{"compound": "ZrCuSiAs-type AsLaMnO", "system": "interstitial Fe (Fe_i)", "method": "r2SCAN", "Fe binding energy (one added atom) [eV]": -3.12, "volume occupied by a single inserted Fe atom [Å³]": 14.3, "Fe-induced change in net cell magnetic moment (one atom added) [μ_B]": 2}
{"compound": "ordered Hg0.75Cd0.25Te", "space_group": "#215", "system": "interstitial Fe (Fe_i)", "method": "r2SCAN+rVV10", "Fe binding energy (one added atom) [eV]": -2.23, "volume occupied by a single inserted Fe atom [Å³]": 13.0, "Fe-induced change in net cell magnetic moment (one atom added) [μ_B]": 2.06}